formula & case & theory & remark & result \\
\hline
clean (101)-oriented anatase-type TiO$_2$ surface & surface Ti atom (bonded to 5 O, and to F of the adsorbate; 0.5 Å below the adsorbate-free surface's top heavy atom; one of 2 alike) beside reacted NF3 (split into NO (with O from the slab, with no bond to the surface) and 3 × F (on Ti)), adsorbate coverage of 0.86 per nm² & r2SCAN ΔSCF on r2SCAN+rVV10 geometries & its lab check passed, but had no case like this; its calibration, in a metal, may not carry over; other products may be lower; less sure for a transition metal in a compound & Ti 2p3/2 core-level binding energy (CLBE, from the surface's pre-adsorption vacuum level, aligned to one measured peak) 463.67 eV \\
pristine TiN(100) & surface Ti atom (bonded to 5 N, and to O of the adsorbate; 0.1 Å above the adsorbate-free surface's top heavy atom; one of 2 alike) beside intact adsorbed SO2, adsorbate coverage of 0.86 per nm² & PBEsol ΔSCF on r2SCAN+rVV10 geometries & its lab check passed, but had no case like this; its calibration, in a metal, may not carry over & Ti 2p3/2 core-level binding energy (CLBE, Fermi-level reference, aligned to one measured peak) 455.25 eV \\